DFT results

Calculations on TiCoAl (001) (Cmcm) (10.0 Å thick layer) with HSE06 (remark: doubtful: it includes the strain energy of another functional's geometry) yield a specific surface energy of 2.25 J/m².
Calculations on the (010) surface of ScAgTe2O8 (Cmmm) (3.6 Å film) with r²SCAN yield a specific surface energy of 0.47 J/m².
With HSE06, we obtain for AuAg$_3$ (010) (C2/m) (7.2 Å thick layer) (remark: doubtful: it includes the strain energy of another functional's geometry) a specific surface energy of 0.94 J/m².
Calculations on the (100) surface of LaYS3 (P21/m) (15.6 Å film) with HISS (remark: doubtful: it includes the strain energy of another functional's geometry) yield a specific surface energy of 0.59 J/m².
With HSE06, we obtain for GaBN$_2$ (11$\bar{2}$0) (P3m1) (8.6 Å thick layer) a specific surface energy of 0.47 J/m².
Calculations on Nb$_3$Ru (110) (Cmcm) (10.4 Å thick layer) with PBEsol yield a specific surface energy of 3.08 J/m².
Calculations on Sr$_2$Ag$_2$Ga (100) (C2/c) (10.0 Å thick layer) with PBEsol yield a specific surface energy of 0.62 J/m².
Calculations on the (001) surface of W6Mo (Fmmm) (15.6 Å film) with PET-MAD-S 1.6 (machine-learned potential) yield a specific surface energy of 3.52 J/m².
Calculations on the (11-20) surface of SrCuBi (P63/mmc) (4.6 Å film) with GAM (remark: doubtful: it includes the strain energy of another functional's geometry) yield a specific surface energy of 0.43 J/m².
With PBEsol, we obtain for MgAu$_2$Bi (110) (P4/mmm) (9.7 Å thick layer) a specific surface energy of 0.67 J/m².
Calculations on Ba$_2$CdAsBi (110) (Cmc2$_1$) (18.3 Å thick layer) with PET-OMAD-S (machine-learned potential) yield a specific surface energy of 0.57 J/m².
With PET-OMat-S (machine-learned potential), we obtain for PbHfO$_3$ (11$\bar{2}$0) (R$\bar{3}$) (8.5 Å thick layer) a specific surface energy of 0.70 J/m².
Calculations on CaNiAsN (100) (P4/nmm) (7.3 Å thick layer) with r2SCAN+rVV10 yield a specific surface energy of 1.40 J/m².
Calculations on the (11-20) surface of Co3Ni2 (R-3m) (3.7 Å film) with MEAM (force field) yield a specific surface energy of 2.02 J/m².
With r²SCAN, we obtain for MnRhCoSi (110) (F$\bar{4}$3m) (4.1 Å thick layer) (remark: doubtful: it includes the strain energy of another functional's geometry) a specific surface energy of 1.97 J/m².
Calculations on the (11-20) surface of SrAuAs (P63/mmc) (6.7 Å film) with TM (remark: doubtful: it includes the strain energy of another functional's geometry) yield a specific surface energy of 0.95 J/m².
Calculations on WPd$_{12}$ (001) (Im$\bar{3}$) (7.3 Å thick layer) with HSE06 (remark: doubtful: it includes the strain energy of another functional's geometry) yield a specific surface energy of 1.60 J/m².
Calculations on Ba$_2$ThCu$_2$Se$_5$ (010) (C2/m) (8.4 Å thick layer) with SevenNet-0 (machine-learned potential) yield a specific surface energy of 0.45 J/m².
Calculations on Li$_2$CaBr$_4$ (110) (C2/m) (4.0 Å thick layer) with PBEsol yield a specific surface energy of 0.20 J/m².
With PBEsol+SOC, we obtain for MgHfSb (001) (P4/nmm) (14.7 Å thick layer) (remark: doubtful: it includes the strain energy of another functional's geometry) a specific surface energy of 0.64 J/m².
With r²SCAN, we obtain for the (100) surface of NaLi2CrO4 (I-42m) (5.0 Å film) a specific surface energy of 0.67 J/m².
With HSE06, we obtain for the (100) surface of FeIrB (Fdd2) (8.4 Å film) (remark: doubtful: it includes the strain energy of another functional's geometry) a specific surface energy of 2.15 J/m².
Calculations on K$_2$Ni$_3$Se$_4$ (010) (Fddd) (10.4 Å thick layer) with vdW-DF2 (remark: doubtful: it includes the strain energy of another functional's geometry) yield a specific surface energy of 0.66 J/m².
With PBEsol, we obtain for RuPS (100) (P2$_1$/c) (16.0 Å thick layer) a specific surface energy of 1.40 J/m².
With r²SCAN, we obtain for Fe$_2$PtNi$_4$ (010) (Cm) (3.9 Å thick layer) a specific surface energy of 2.28 J/m².
With r²SCAN, we obtain for InGa$_3$P$_3$As (11$\bar{2}$0) (R3m) (5.9 Å thick layer) a specific surface energy of 0.76 J/m².
Calculations on Na$_2$CN$_2$ (010) (C2/m) (14.8 Å thick layer) with N12 (remark: doubtful: it includes the strain energy of another functional's geometry) yield a specific surface energy of 0.26 J/m².
Calculations on PdCuSn (001) (I4/mmm) (6.8 Å thick layer) with PBEsol yield a specific surface energy of 0.84 J/m².
Calculations on Fe$_4$Co$_3$ (100) (I4/mmm) (7.0 Å thick layer) with LDA (remark: doubtful: it includes the strain energy of another functional's geometry) yield a specific surface energy of 3.53 J/m².
Calculations on NiAl$_2$ (100) (C2/m) (6.4 Å thick layer) with EAM (force field) yield a specific surface energy of 1.29 J/m².
With MACE-MPA-0 (machine-learned potential), we obtain for TiPt$_2$Cu (100) (I4/mmm) (3.9 Å thick layer) a specific surface energy of 1.88 J/m².
With r²SCAN, we obtain for MoNi$_8$ (100) (I4/mmm) (11.2 Å thick layer) (remark: doubtful: it includes the strain energy of another functional's geometry) a specific surface energy of 2.61 J/m².